| Formula | Case | Functional | Remark | Result |
|---|---|---|---|---|
| T-phase (P42/nmc) HfO2 (101) film with 6 layers of metal ions and vacuum on both sides | bare surfaces, 1 × 2 lateral supercell, indices for lattice parameters 3.6, 3.6 and 5.2 Å | r2SCAN+rVV10 | not checked against measurements; it may have no barrier to the lower form; only metastable | mean bond length in cation plane 1 from each surface, averaged over both sides 2.126 Å; mean bond length in cation plane 2 from each surface, averaged over both sides 2.140 Å; mean bond length in cation plane 3 from each surface, averaged over both sides 2.143 Å |
| a free-standing (111) film of 5 cation layers cut from monoclinic (P21/c) ZrO2 | at -3% biaxial strain, bare | r2SCAN+rVV10 | not checked against measurements | mean bond length in cation plane 1 from each surface, averaged over both sides 2.098 Å; mean bond length in cation plane 2 from each surface, averaged over both sides 2.117 Å; mean bond length in cation plane 3 from each surface, averaged over both sides 2.120 Å |
| T-phase (P42/nmc) Hf0.5Zr0.5O2 (112) film with 8 layers of metal ions and vacuum on both sides | orientation given in the axes of a 3.6 × 3.6 × 5.2 Å cell, Hf planes alternating with Zr planes, 3 H2O per surface, in-plane cell area 37 Å² | r2SCAN+rVV10 | not checked against measurements; it may have no barrier to the lower form; only metastable | mean bond length in cation plane 1 from each surface, averaged over both sides 2.087 Å; mean bond length in cation plane 2 from each surface, averaged over both sides 2.126 Å; mean bond length in cation plane 3 from each surface, averaged over both sides 2.132 Å; mean bond length in cation plane 4 from each surface, averaged over both sides 2.135 Å |